- Cu5Sr2F14 [C2/c]: r2SCAN+U mean Bader basin volume V_Bader of Sr 16.7 Å3, mean Bader basin volume V_Bader of Cu 9.1 Å3, mean Bader basin volume V_Bader of F 12.8 Å3
- YAgAl3 [I4mm]: r2SCAN mean Bader basin volume V_Bader of Y 17.1 Å3, mean Bader basin volume V_Bader of Ag 31.3 Å3, mean Bader basin volume V_Bader of Al 16.5 Å3